r2SCAN run on GaBe₃Cr₂ [R3̄m, no. 166] finished: total magnetic moment per atom = 0.00 μ_B/atom
PBE+D3 run on VI2 [P-3m1] finished: mean atomic volume = 30.1 Å³/atom
r2SCAN run on distorted infinite-layer FeCaO₂ finished: calculated smallest valence-to-conduction band separation at the same k-point = 1.17 eV
r2SCAN run on Na3BeAlSi2O8 [P21212] finished: ΔEf = -2.83 eV/atom
PBE run on half-Heusler MgLiSb finished: volumetric mass density = 3.44 g/cm^3, cohesive energy = 2.51 eV/atom
PBE run on Al₂Sc₅Ca [Amm2, no. 38] finished: ΔEf = -0.17 eV/atom
r2SCAN run on Na2LaFe3O9 [P-3m1] finished: total magnetic moment per atom = 0.74 μ_B/atom
HSE06 run on anatase-type stannic oxide finished: calculated band gap = 3.48 eV [measured: SnO2 (phase not stated): band gap = 3.6 eV (macroscopic bulk)]
PBE run on Re₃B [Cmcm, no. 63] finished: ΔEf = -0.21 eV/atom
r2SCAN+rVV10 run on Ga₄CdSb₄Te [Imm2, no. 44] finished: volumetric mass density = 5.65 g/cm^3, ΔE vs. competing phases = 30 meV atom⁻¹, cohesive energy = 2.95 eV/atom
r2SCAN+rVV10 run on TcCsCl₆ [R3̄, no. 148] finished: total magnetic moment per atom = 0.25 μ_B/atom
DD-r2SCANH with spin-orbit coupling run on silver tantalate [R3̄c, no. 167] finished: calculated band gap = 3.66 eV